DFT results

Task: estimate the HISS result for interstitial H near the interface of nitrided SiO2 on 4H-SiC(11-20) (3.8 Å into the 4H-SiC from interface 2, bonded to 1 C + 1 Si at charge +1, bonded to 3 Si at charge -1) (remark: one site in one model; the same calculation in HSE06 missed its lab check).
Answer: E(+1/-1) − EV in terms of the 4H-SiC valence band edge 2.16 eV